amorphous InGaZnO4, O atom (neighbours Ga at 1.85 Å (which has 4 O), In at 2.05 Å (5 O), Zn at 2.09 Å (5 O); 2.68 Å from the defect) at an O vacancy (charge +2; the missing O was bonded to 1 In, 1 Ga and 1 Zn; nearest metals Ga at 2.3 Å, In at 2.5 Å, Zn at 2.7 Å, Ga at 2.7 Å and Ga at 3.2 Å); r²SCAN with a full core hole (remark: such values missed their lab check; a learned potential made the glass); change in oxygen K-edge X-ray absorption onset energy from that of the same atom without the defect -0.40 eV; E_centroid(with defect) − E_centroid(without defect) for the same atom's O K-edge absorption 0.10 eV